La₂In₃Sn in Cm
functional: DFT (r2SCAN)
La-site bond length averaged over the 16 nearest neighbours: 3.717 Å